Ce2ZnAs4 (space group P-4m2) / r²SCAN+rVV10 / volume: 22.5 Å³/atom
Bi₂K₄Zn (space group C222₁) / r²SCAN+rVV10 / magnetic moment: 0.00 μB/atom
Sc4Pt3Al16 (space group P4/mmm) / r2SCAN / formation energy: -0.66 eV/atom
As16S17 (space group P1) / r²SCAN+rVV10 / shear modulus: 6 GPa / Young's modulus: 15 GPa
lithium aluminum selenide (space group I-42d) / r2SCAN / magnetic moment: 0.00 μB/atom
Cu₂MgSiTe₄ (space group I-4) / HSE06 / computed least direct gap: 1.66 eV / density: 5.09 g/cm³
CuGaMg₂S₄ (space group Pmn2₁) / HSE06 / computed least direct gap: 3.06 eV / density: 3.08 g/cm³ / energy above competing phases: 21 meV/atom
braunite Mn₇O₁₂Si / r²SCAN+U / bulk modulus: 183 GPa
CTi₂Zn MAX phase / r2SCAN / computed band gap: 0.00 eV
Fe₄Zn (space group Fmmm) / r2SCAN / computed band gap: 0.00 eV
GeMg₂N₄Si (space group Pc), (010) face / r2SCAN / surface energy: 1.92 J/m2
O₆ScV₂ (space group P-1) / HSE06, on the structure from r²SCAN+U, of the electrons alone, at long wavelengths / refractive index in HSE06: 2.324 / birefringence in HSE06: 0.346
Bi₂Ca₃Te₆ (space group R-3m), (0001) face / r2SCAN / ionization potential: 5.82 eV
BeCdGe₂P₄ (space group I-4) / AMSET without the carriers' screening of phonons (r²SCAN's bands fitted to HSE06's, with spin-orbit coupling) / mobility with 10¹⁹ electrons per cm³ at 600 K by AMSET: 98 cm²/(V s)
Mo₁₃O₃₃ (space group C2) / HSE06 / computed band gap: 0.00 eV
RuGa2 (space group Fddd) / r2SCAN / shear modulus: 100 GPa / Young's modulus: 254 GPa
CaPt₂Sc (space group P4/mmm) / r2SCAN / magnetic moment: 0.00 μB/atom
AlTi3N4 (space group Pm-3m) / r2SCAN / spread of the superconducting gap over the Fermi surface in r2SCAN, with any correction for spin-orbit coupling: 96 % / London penetration depth without defects in r2SCAN, with any correction for spin-orbit coupling: 39 nm / coherence length without defects in r2SCAN, with any correction for spin-orbit coupling: 52 nm / product of λ and the phonons' mean square energy in r2SCAN, with any correction for spin-orbit coupling: 1119 meV² / logarithmic mean energy of the phonons that couple in r2SCAN, with any correction for spin-orbit coupling: 30.6 meV / depairing current density without defects: 129 MA/cm²
BCo₆Ta₂ (space group Fm-3m) / r2SCAN (remark: the magnetic order is undecided) / magnetic moment: 0.00 μB/atom
BaMg2O3 (space group P-3m1) / r2SCAN / magnetic moment: 0.00 μB/atom
zirconium dichloride (space group P6₃/mmc) / a model fitted to full electron-phonon transport (PBEsol, on bands fitted to HSE06's, with spin-orbit coupling) / best power factor with holes, as a mean over directions, by a model fitted to full matrix elements: 88 μW/(cm K²)
MoN₃Na₃ (space group Cc) / HSE06 / lattice thermal conductivity along a at 300 K by the Boltzmann equation in HSE06: 1.68 W/(m K) / lattice thermal conductivity along b at 300 K by the Boltzmann equation in HSE06: 1.18 W/(m K) / lattice thermal conductivity along c at 300 K by the Boltzmann equation in HSE06: 1.61 W/(m K) / free path beyond which half of the heat is carried at 300 K by the Boltzmann equation in HSE06: 11.0 nm / mean lattice thermal conductivity with one isotope of each element at 300 K by the Boltzmann equation in HSE06: 1.55 W/(m K) / share of the heat-carrying phonons' scattering that is by four-phonon collisions at 300 K by the Boltzmann equation in HSE06: 16.8 %
Ba₂GdO₆Re (space group Fm-3m) / r2SCAN / density: 7.87 g/cm³ / energy above competing phases: -14 meV/atom / cohesive energy: 6.14 eV/atom / states at Fermi level: 0.40 per eV per atom
Ga₂GeN₄Zn (space group Pmn2₁) / HSE06+D3 / magnetic moment: 0.00 μB/atom